DFT results

* perovskite SrTiO3 with 2 substitutional Y_Sr and 1 V_Sr in 4 formula units, configuration: lowest-energy found, stress: none, space group: Pm: GGA-PBEsol (remark: not checked against measurements) lowest Γ-point optical phonon frequency (19-atom cell, no LO-TO splitting) 102 cm⁻¹, Gamma-point frequency of the top optical branch (19-atom cell, nonanalytic term omitted) 810 cm⁻¹
* corundum (Al2O3), As replacing Al, charge +1, spin 1/2, about C3 symmetry, nucleus: Al with 6 O at 1.83 to 1.98 Å, 3.53 Å from the atom with the most spin, mean of 3 alike: HSE (remark: this charge is never the stable one; the isotropic part lacks core polarization) aluminum-27 A-tensor principal value closest to zero 0.34 MHz, principal ²⁷Al hyperfine coupling of second-largest magnitude 0.59 MHz, ²⁷Al principal hyperfine constant A_ii (largest in magnitude) 2.78 MHz
* FeB-type NiY in Pnma, r2SCAN-optimized geometry with lattice parameters b < c < a: r2SCAN+SOC + Boltzmann transport with a constant mean free path (remark: the same calculation in r2SCAN missed its lab check; a component's sign depends on the scattering that is assumed; so anisotropic that a polycrystal's value can lie far from the mean) normal Hall coefficient at 295 K (low field along a, negative for n-type conduction) -0.454 ×10⁻¹⁰ m³/C, ordinary low-field Hall coefficient R_H for B ∥ b at 295 K (negative for electrons) -0.844 ×10⁻¹⁰ m³/C, 295 K low-field ordinary Hall coefficient (B along c, electrons negative, holes positive) 1.56 ×10⁻¹⁰ m³/C, 295 K ordinary Hall coeff. (low field, avg. over directions, − for electrons, + for holes) 0.087 ×10⁻¹⁰ m³/C
* monoclinic HfO2(-111) hydroxylated to 2.3 bridged and 2.3 terminal OH groups/nm², surface Hf atom (bonded to 6 O and H; 1.6 Å below the adsorbate-free surface's top heavy atom) beside reacted SiH3Cl (split into SiH3 (on Hf and O) and Cl (on Hf)), areal coverage of 0.76 per square nanometer: PBEsol ΔSCF on r2SCAN+rVV10 geometries (remark: its lab check passed, but had no case like this; its calibration, in a metal, may not carry over; other products may be lower; less sure for a transition metal in a compound) hafnium 4f7/2 ionisation energy referred to the adsorbate-free surface's vacuum level after calibration against a single measured line 21.13 eV
* InGaZnO4 in P2/m, Al on Ga's site next to Si on Ga's site, Ga and Zn ordered in rows, charge +1: r²SCAN O Bader charge (one atom, 3.3 Å from the defect center) -1.49 e, O Bader charge (one atom, 3.4 Å from the defect center) -1.43 e, O Bader charge (one atom, 3.5 Å from the defect center) -1.29 e, mean Bader charge on 4 Ga atoms at 3.6 Å from the defect centre 1.93 e, mean Bader charge on 2 Zn atoms at 4.3 Å from the defect centre 1.34 e
* zinc-blende ZnSe, Ga replacing Zn, each chemical potential set to the energy per atom of the pure element: r2SCAN with HSE06 band edges (remark: not checked against measurements) defect formation enthalpy with the Fermi energy at midgap 0.38 eV, lowest-formation-energy charge state at midgap 1 e
* freestanding (001)-oriented HfO2 thin film 6 cation layers thick, cut from the ferroelectric orthorhombic Pca2_1 phase, P along [001], 1×2 supercell, 2 each of OH⁻ on the (+) polar surface and H⁺ on the (−) polar surface, Hf-site doping with 1 Be plus 1 O vacancy per 52 Å² supercell, Be in cation layer 1 counted from the (+) surface: LDA on r2SCAN+rVV10 geometries (remark: the same calculation in r2SCAN+rVV10 missed its lab check; includes a lasting rearrangement of the host; the doped film is only metastable with the dopants in the middle) segregation energy from the film's middle (negative if favorable) -1.251 eV per Be
* gaseous TeF4, name: tellurium tetrafluoride: r2SCAN-D4//ωB97X-D3(BJ) (remark: this method's mean absolute error is over its lab check's limit) adiabatic electron affinity (AEA) 2.12 eV
* gas-phase dissociative ionization e⁻ + CoCl2(OMe2) → CoCl2 + Me2O⁺ + 2 e⁻: r2SCAN-D4//ωB97X-D3(BJ) (remark: not checked against measurements) 0 K thermochemical threshold energy 10.29 eV
* Re2P in Pnma, r²SCAN geometry, b < a < c setting: HSE product of bulk resistivity and electron mean free path for current along a, with constant mean free path 18.9 ×10⁻¹⁶ Ω m², ρ₀λ product along b (constant mean free path approximation) 12.6 ×10⁻¹⁶ Ω m², ρλ along the c axis at constant λ 11.3 ×10⁻¹⁶ Ω m², ρ·λ (constant-MFP model, with ρ taken as 3/Tr σ) 13.6 ×10⁻¹⁶ Ω m²
* second transition state in the aqueous cleavage of the Si-O bond of Si(OH)-O at a bridgehead of the cage Si(OSiH2O)3SiH (a cluster model of SiO2) by water, 3 further explicit waters, in pure water, associative path; at this point: Si-O breaks and 3 H transfers: ωB97M-V/SMD//B3LYP-D4 WBI(Si–O_leaving) 0.47, partial charge on the central Si from IAO population analysis 1.86 e, partial charge on the leaving oxygen from intrinsic atomic orbital analysis -0.99 e
* Cu in Fm-3m, Ga on Cu's site at the coherent twin boundary on (111): r²SCAN QTAIM charge of Ga in the site adjacent to the fault plane 0.27 e, d_min(Ga–X) at the site nearest the fault plane, X = any neighboring atom 2.545 Å, Bader charge of Ga far from the fault 0.27 e, nearest-neighbor distance of Ga far from the fault 2.545 Å, V_rel (far from the fault) 2.9 Å³
* reaction Ni(iPr-dad)2* + O* → Ni(CH3CH(CH3)NCHCHNC(CH3)CH3)(iPr-dad)* + OH* on Ni(111), iPr-dad: 1,4-diisopropyl-1,4-diazabutadiene: harmonic transition-state theory on RPBE//rev-vdW-DF2 (remark: a lower minimum lies just before the saddle) log₁₀(k_1/s⁻¹), forward step, per site with θ = 1 for each adsorbed reactant, T = 200 °C 2.2, log₁₀(k_1/s⁻¹), forward step, per site with θ = 1 for each adsorbed reactant, T = 300 °C 3.8, log₁₀(k_1/s⁻¹), forward step, per site with θ = 1 for each adsorbed reactant, T = 400 °C 4.9
* aqueous oxidation of the Ge-Ge bond of GeH2(GeH3)-GeH3 (a cluster model of germanium) by H2O2 with HCl, 1 mol dm⁻³ preassociated etchant, 3 further water molecules treated explicitly, oxidation in one elementary step: ωB97M-V/SMD//B3LYP-D4 (remark: this method missed its lab check) electronic complexation energy (reactant complex minus separated reactants) -23.5 kJ/mol, electronic energy change from the isolated reactants to the product complex -390.4 kJ/mol
* amorphous WO3 with an OH density of 4.1 nm⁻², as a model of native W oxide, MoCl5 adsorbed on a full inhibitor layer of bis(dimethylamino)dimethylsilane (bound by SiMe2(NMe2)2 + 2 H* → SiC4H13N* + C2H7N; 2.0 per nm²), simulation cell cross-section 1.46 nm²: transition-state theory on rev-vdW-DF2//r2SCAN+rVV10 (remark: not checked against measurements; one patch of a glass that a learned potential made; other bonds change too; with estimated vibrations) Arrhenius parameter E_a of molecular desorption at 400 °C 0.46 eV, log10 k_des (k_des in s⁻¹) for desorption of the intact molecule at 250 °C 12.1, log10 k_des (k_des in s⁻¹) for desorption of the intact molecule at 400 °C 13.1
* HI on Ni-terminated δ-Ni2Si(100), indexed with b < a < c: rev-vdW-DF2 zero-point energy change on adsorption (ΔZPE) 0.03 eV, q_ads (Bader) 0.11 e, work function change upon adsorption at one adsorbate per 1.05 nm² -0.59 eV, wavenumber of the stiffest harmonic adsorbate mode 2070 cm⁻¹
* amorphous GaF3, reaction Ga* + 3 F* + 3 Sn(acac)2(g) → Ga vacancy + Ga(acac)3(g) + 3 SnF(acac)(g) at a top Ga atom (originally bonded to 5 F), 1.39 nm² cell: HSE06-D3(BJ)//r2SCAN+rVV10 (remark: r2SCAN+rVV10 missed its lab check on which materials etch; one site of one small amorphous model) overall reaction energy per atom removed 0.93 eV
* Re on W's site in free-standing monolayer 2H-WSe2: HSE (remark: a hybrid suits the metal reservoir poorly; a lower bound, as the guest's own compounds aren't counted; not checked against measurements) neutral-state formation energy at W-rich chemical potentials, with hexagonal close-packed rhenium as the Re source 1.50 eV, neutral-state formation energy at Se-rich chemical potentials, with hexagonal close-packed rhenium as the Re source -0.45 eV
* wurtzite GaN with Li on 4.17% of the cation sites and P on 4.17% of the cation sites, stress-free, one quasi-random Ga44Li2P2N48 cell: r2SCAN+rVV10 (remark: not checked against measurements) longitudinal acoustic velocity along c (open circuit) 8.12 km/s
* interstitial O in amorphous In-Ga-Zn oxide (In:Ga:Zn = 1:3:6), at a site where it rests at charge 0 as a peroxide ion, with O bonded to Zn at 1.96 Å, Zn at 1.98 Å, and O bonded to Zn at 2.01 Å, Zn at 2.07 Å: DD-PBE0 (remark: a learned potential made the glass; not checked against measurements, and a related check on crystals missed; a single hole may be bound too weakly; one site in one model; includes a lasting rearrangement of the glass) (-/0) thermodynamic transition level below the conduction band edge 1.26 eV, (-/0) thermodynamic transition level above the valence band edge 2.54 eV
* freestanding anatase (I41/amd) TiO2 (100) slab with 7 cation layers, bare surfaces: LDA on r2SCAN+rVV10 geometries (remark: not checked against measurements) surface formation energy (mean of both faces) 0.95 J/m^2, size of the vacuum-level shift from one face to the other 0.00 eV
* gaseous YH(NHMe)2⁻, doublet, anion of: hydridobis(methylamido)yttrium: ωB97X-D3(BJ) Y Hirshfeld charge 0.07 e, net Hirshfeld charge on the single-atom hydrogen ligand of the central yttrium -0.31 e, Hirshfeld charge on each methylamido ligand -0.37 e, Hirshfeld ρ_s(Y) 0.92, Hirshfeld spin population on the terminal H atom bonded to the central Y 0.02, Hirshfeld spin population on each methylamido ligand 0.03
* interstitial B at the coincidence interface of tetragonal WSi2(110) with Ti-terminated TiN(111), solute coverage 1 atom per 0.71 nm², 4:9 coincidence cell, 0.2° rotation, TiN strained 1.2% and 0.4%: GGA-PBEsol (remark: the same calculation in r2SCAN missed its lab check; an idealized interface, with no sites tried inside the TiN; the conductor would break within itself first) change in Griffith work of interfacial separation per solute atom (Rice-Wang, negative if embrittling), solute on the TiN fracture surface 0.29 eV
* O interstitial in 1:2:1 (In:Ga:Zn) amorphous In-Ga-Zn oxide, local structure when q = 0: peroxide unit, one O bound to Ga/Zn at 1.87/2.22 Å, the other to Zn/In at 1.96/2.15 Å: HSE (remark: a learned potential made the glass; not checked against measurements, and a related check on crystals missed; the RPA puts such levels lower in energy; one site in one model) (2-/0) thermodynamic transition level below the conduction band edge 1.02 eV
* c-Si, substitutional Tl, charge -1, atom: Si with 3 Si at 2.33 Å and 1 Tl at 2.53 Å, 2.5 Å from the defect: HSE06 ΔSCF on r2SCAN geometries (remark: such values missed their lab check; one k-point can split like atoms by about 0.3 eV; the frozen core may make Si's shifts 10 to 20% too large) Si 2p core-level binding energy shift from the defect-free crystal -0.79 eV
* LaOs2Si2 in I4/mmm: r2SCAN+SOC + Boltzmann transport (remark: the same calculation in r2SCAN missed its lab check) a-axis phonon-limited resistivity at 373 K 39.0 μΩ·cm, phonon-limited electrical resistivity along c at 373 K 17.3 μΩ·cm, phonon-limited electrical resistivity at 373 K, averaged over directions 27.5 μΩ·cm
* amorphous In-Ga oxide (In:Ga = 3:1), O atom (bonded to 1 In and 2 Ga; 3.06 Å from the defect) at an O vacancy holding one H (charge +1; as H on metal; the missing O was bonded to 1 In and 2 Ga; nearest metals Ga at 1.8 Å, Ga at 2.2 Å, In at 2.3 Å, In at 3.2 Å and Ga at 3.2 Å): HSE06 on r2SCAN geometries (remark: such values missed their lab check; a learned potential made the glass; the sign means little, as η is near 1) ¹⁷O quadrupolar coupling constant C_Q -4.32 MHz
* polar orthorhombic (space group No. 29) Hf0.5Zr0.5O2 co-substituted with La (12.5% of cation sites) and Ce (6.25% of cation sites) plus compensating O-site vacancies (3.12% of O sites), zero stress, one Hf13Zr13La4Ce2O62 special quasirandom structure (SQS): GGA-PBEsol (remark: not checked against measurements; the polar phase is strongly distorted) a-axis length 5.263 Å, unit-cell parameter b 5.160 Å, c lattice parameter 5.163 Å
* CoSi in P213, Hf on Co's site: PBEsol + defect scattering theory (remark: not checked against measurements; only the initial slope, as a whole at.% may add far less; may not be converged with the cell's size) Δρ_0/c in the dilute limit 2770 μΩ cm per at.%
* ionization of [PtCl(OH)3(H2O)2] in water to its conjugate base [PtCl(OH)4(H2O)]⁻ and H⁺: ωB97M-V/C-PCM//B3LYP-D4 with no outer waters and a literature proton hydration energy (remark: the same calculation in ωB97M-V/SMD missed its lab check) ionisation constant pKa at 25 °C 3.1
* amorphous SiO2 with 4.1 OH per nm², tricarbonyl(trimethylenemethane)ruthenium adsorbed, 1.45 nm² cell: r2SCAN+rVV10 (remark: one patch of a glass that a learned potential made; the reference surface relaxed to a lower form; the slab has a lower form) closest O···H contact, O of the molecule to H of the surface 2.04 Å, Bader net charge of the adsorbate 0.04 e
* freestanding (111)-oriented Hf0.5Zr0.5O2 thin film 5 cation layers thick, cut from the ferroelectric orthorhombic Pca2_1 phase, polar c axis, alternating Hf and Zr planes, 1×2 supercell, 3 OH⁻ adsorbed on the positive surface and 3 H⁺ on the negative surface per 91 Å² cell: r2SCAN+rVV10 (remark: not checked against measurements) cation layer 1–2 spacing change vs. bulk (layer 1 at the positive polar face) -1.0 %, cation layer 2–3 spacing change vs. bulk (layer 1 at the positive polar face) -1.2 %, cation layer 3–4 spacing change vs. bulk (layer 1 at the positive polar face) -0.4 %, cation layer 4–5 spacing change vs. bulk (layer 1 at the positive polar face) -0.3 %